Calculations on Hf2Co2Ga [Immm, #71] with r2SCAN yield a root-mean-square Fermi speed ⟨v_F²⟩^(1/2) of 3.98 10⁵ m/s.